Simulation summary

| Crystal | Case | Theory | Remark | Result |
|---|---|---|---|---|
| a Ge dangling bond (backed by two Si and one Ge) with added NH2 near the interface of SiO2 on relaxed Si0.5Ge0.5(001) | 0.9 Å into the Si0.5Ge0.5 from interface 1 | TASK | one site in one model; one charge is only metastable; a lower structure may be missing; the passivant also bonds to other atoms; its rebonding leaves an atom further out short of a bond; the same calculation in HSE06 missed its lab check | Et − Ev (+2/+1), Si0.5Ge0.5 -0.46 eV; Et − Ev (+1/0), Si0.5Ge0.5 -0.54 eV |
| V_Ge near the fully strained Si0.5Ge0.5/Si(001) heterointerface | 7.7 Å into the Si0.5Ge0.5 from interface 1, at a site bonded to 3 Ge + 1 Si | r2SCAN | one site in one model; a nearby site is lower; a lower state of another sort isn't counted; the defect moves or rebonds away from this site; the same calculation in HSE06 missed its lab check | Et − Ev (-1/-2), Si0.5Ge0.5 0.19 eV |
| near-interface Ge vacancy, HfO2/SiO2 on (001) Si0.5Ge0.5 strained to the Si lattice | 1.7 Å into the Si0.5Ge0.5 from interface 1, the upper (001) face of Si0.5Ge0.5 against SiO2, at a site bonded to 4 Si | HISS | one site in one model; one charge is only metastable; the defect moves or rebonds away from this site; includes a wider rearrangement of the stack; not converged with the cell's size; the same calculation in HSE06 missed its lab check | Et − Ev (+1/0), Si0.5Ge0.5 -0.48 eV |